According to r2SCAN meta-GGA, K₂Fe₄Zn₂O₇ (P4₂/mnm, #136) has a theoretical gap between filled and empty bands at the mesh's k-points, which can be wider than the band gap (0 if under 0.1 eV) of 0.41 eV. According to SevenNet-l3i5 (machine-learned potential), NbAs2O6 (Pbca) has a volume of 14.4 Å³/atom. At the revPBE level, ScInN₂ (P3m1, #156) shows a mean electron effective mass of 0.21 m_e. At the DFT (PBE) level, RbAg₃O₂ (P-3m1, #164) shows a mean electron effective mass of 1.56 m_e.